Simulation summary

Compound & Symmetry & Case & Functional & Remark & Result \\
\hline
B1 MgO & - & Ni incorporated on the Mg sublattice, charge -1, spin 1/2, about D2h symmetry, nucleus: Mg with 6 O at 1.99 to 2.12 Å, 4.23 Å from the atom with the most spin, mean of 2 alike & hybrid DFT (HSE06) & the isotropic part lacks core polarization & smallest-magnitude principal value of the ²⁵Mg hyperfine tensor -0.42 MHz; principal value of A(²⁵Mg) with the second-largest magnitude -0.43 MHz; largest-magnitude principal value of the ²⁵Mg hyperfine tensor -0.73 MHz \\
a-In–Ga–Zn–O with cation ratio In:Ga:Zn = 3:1:1 & - & O atom (bonded to 1 In and 2 Ga; 3.97 Å from the defect) at an O vacancy holding two H (charge 0; as two H on metals; the missing O was bonded to 4 In; nearest metals In at 2.1 Å, In at 2.2 Å, In at 2.4 Å, In at 2.6 Å and In at 3.8 Å) & HSE06 on r2SCAN geometries & such values missed their lab check; a learned potential made the glass; the structure isn't a minimum in HSE06 & NQCC C_Q for ¹⁷O 4.75 MHz \\
α-Ge & - & substitutional Ru impurity, at the measured lattice, charge -1, spin 1/2, about C3v symmetry, nucleus: Ge with 4 Ge at 2.45 Å, 6.23 Å from the atom with the most spin, mean of 3 alike & r2SCAN on HSE06 geometries & sensitive to the k-mesh; rough, as it's sensitive to the k-mesh; the isotropic part lacks core polarization & isotropic ⁷³Ge hyperfine constant -23.7 MHz; b(⁷³Ge) (hyperfine tensor with A∥ = a + 2b) -0.94 MHz \\
amorphous In-Zn oxide (In:Zn = 2:1) & - & 24 Zn atoms, defect-free, quenched sample 3 & LAK on r2SCAN geometries & such values missed their lab check; a learned potential made the glass & mean absolute ⁶⁷Zn NQCC (C_Q) over all Zn nuclei 23.4 MHz; magnitude of the ⁶⁷Zn quadrupole coupling constant C_Q averaged over the 19 atoms with 4 O nearest neighbors 23.6 MHz; magnitude of the ⁶⁷Zn quadrupole coupling constant C_Q averaged over the 4 atoms with 5 O nearest neighbors 15.6 MHz \\
the reaction CH3OH* → CH2OH* + H* on Ir(111) precovered with 2.9 CH2CHCH2 per nm² & - & 1.03 nm² cell & harmonic transition-state theory on rev-vdW-DF2 & this method missed its lab check on clean surfaces' barriers & log10(k$_f$/s⁻¹) at 200 °C 4.3; log10(k$_f$/s⁻¹) at 300 °C 5.6; log10(k$_f$/s⁻¹) at 400 °C 6.5; log10(k$_{rev}$/s⁻¹) at 300 °C, per site at unit coverages 5.9; log10 of the reactive sticking probability at 300 °C, assuming no blocking by the layer -5.8 \\
CH$_3$ on the (211) surface of rhodium precovered with 5.6 chlorine atoms per nm² & - & 1.07 nm² cell & rev-vdW-DF2 & this method missed its lab check on clean surfaces & E$_{ads}$ (negative if bound) -1.91 eV; adsorption energy difference from the bare surface (positive if weaker) 0.51 eV \\
shorted capacitor of polar (Pca21) Hf0.5Zr0.5O2 (001) on Ti-ended TiN(111) and under Au(111) & - & 8 cation planes thick, ordered alloy, rock-salt TiN and fcc Au strained to fit the film, abrupt single-domain model, polarization counted from cubic fluorite, polarized away from the top interface & RPBE on r2SCAN+rVV10 geometries & not checked against measurements; the film became distorted at an interface & internal electric field along the film normal (positive along the polarization) -10.5 MV/cm \\
polar o-phase (Pca21) Hf$_{0.5}$Zr$_{0.5}$O$_2$ (010) film with 6 layers of metal ions and vacuum on both sides & - & polar axis c, Hf and Zr in alternate planes, 2×1 cell, bare, doped with 2 Y for Hf and 1 O vacancy per 53 Å² cell, dopants in the second cation layer & PBEsol on r2SCAN+rVV10 geometries & the same calculation in r2SCAN+rVV10 missed its lab check; includes a move of the O vacancy to the surface; includes a rearrangement of a face with the dopants in the middle & segregation energy of Y dopants from mid-film sites (negative if energetically favourable) 0.094 eV per Y \\
tetragonal Hf$_{0.5}$Zr$_{0.5}$O$_2$:La,P (P42/nmc, 9.38% La and 9.38% P relative to all cations) & - & stress-free, one quasi-random Hf13Zr13La3P3O64 cell & r2SCAN+rVV10 & not checked against measurements; the tetragonal cell is distorted, and is tetragonal only on average & short lattice constant of the pseudocubic cell 5.138 Å; intermediate edge length of the pseudocubic cell 5.153 Å; pseudocubic long-axis length 5.205 Å \\
reaction Ti(CH3)Cl3* + Si* → Ti(CH3)Cl2* + SiCl* on Si-terminated C54-TiSi2(111) precovered with 8.8 Si per nm² & - & 1.36 nm² cell & harmonic transition-state theory on r2SCAN+rVV10//rev-vdW-DF2 & the same calculation in rev-vdW-DF2 missed its lab check on clean surfaces' barriers; the barrier may be too low, as DFT didn't follow the whole path; DFT didn't follow the whole path; may be too fast, as any rise to the separated fragments isn't counted & log10 of the forward rate constant in s⁻¹ at 200 °C, per site at unit coverages 9.4; log10 of the forward rate constant in s⁻¹ at 300 °C, per site at unit coverages 10.0; log10 of the forward rate constant in s⁻¹ at 400 °C, per site at unit coverages 10.4 \\
monoclinic ZrO$_2$ & - & vacancy–Nb complex (V$_{\mathrm{O}}$–Nb$_{\mathrm{Zr}}$), charge -2, spin 1/2, on the O site with 4 Zr at a mean 2.21 Å, about C1 symmetry, nucleus: Zr with 6 O at 2.11 to 2.24 Å, 3.12 Å from the atom with the most spin & DD-PBE0 on HSE06 geometries & not checked against measurements & ⁹¹Zr nuclear quadrupole coupling constant (NQCC) -43.5 MHz \\
3C-SiC & F-43m & vacancy of C, net spin 1 μB at charge +1 and 0 μB at charge 0 & DFT (r2SCAN) & such values missed their lab check & emission bandwidth at 0 K for hole capture by a center of charge 0 0.42 eV \\
amorphous Ga-Zn mixed oxide with a molar Ga-to-Zn ratio of 2:1 & - & random O atom, defect-free & r2SCAN with a full core hole & such values missed their lab check; a learned potential made the glass & O K-edge onset for O bonded to 3 Ga (σ = 0.25 Mb, 1 eV broadening, calibrated to expt. ZnO peak, avg. of 18 sites) 533.03 eV; average O K-edge XAS onset for the 7 atoms with 1 Ga and 2 Zn nearest neighbors (σ$_{abs}$ = 0.25 Mb, 1 eV broadening, calibrated against the measured peak of ZnO) 532.05 eV; average O K-edge XAS onset for the 4 atoms with 1 Ga and 3 Zn nearest neighbors (σ$_{abs}$ = 0.25 Mb, 1 eV broadening, calibrated against the measured peak of ZnO) 532.65 eV; O K-edge XAS centroid (528–548 eV, 1 eV broadening, calibrated to the measured ZnO peak, averaged over 64 sites) 538.77 eV; center of gravity of the O K-edge absorption spectrum between 528 and 548 eV (broadened by 1 eV, calibrated against the measured peak of ZnO, lowest of 64 sites) 538.37 eV; O K-edge absorption centroid (528–548 eV, 1 eV broadening, calibrated to the measured ZnO peak, maximum over 64 sites) 539.25 eV \\
hydroxylated α-Al2O3(0001), with 15.3 bridging OH per nm² & - & band of the Al-O stretch of OH bonded to two Al (mixed with the bend of OH bonded to two Al; one mode per cell) at the reacting site before the step O-H* + (O)2MoF4* → (O)3MoF3* + HF (earlier: MoF6 binds at O-H and loses F as HF, then the grafted group loses F as HF to another O-H), 1.4 nm² cell & r2SCAN+rVV10 & less sure, as it couples to atoms that were held & share of the assigned vibration in the band 50 % \\
In at the coincidence-site interface formed by Cu(111) and 3C-SiC($\bar{1}$$\bar{1}$$\bar{1}$) with C termination & - & one solute atom per 0.72 nm², matched at 13:9 surface cells, rotated by 13.9°, SiC strained by -1.4% and -1.4% & RPBE & not checked against measurements; an idealized interface, with no sites tried inside the SiC & ΔE$_{seg}$ for the most stable segregation site, bulk Cu substitutional reference (negative = attractive) -0.17 eV \\
amorphous In-Ga mixed oxide with a molar In-to-Ga ratio of 1:2 & - & Ga atom (bonded to 4 O at 1.82 to 1.86 Å), defect-free, quenched sample 5 & r2SCAN with semicore states & such values missed their lab check; a learned potential made the glass & quadrupole interaction constant C_Q of the ⁷¹Ga nucleus -16.3 MHz \\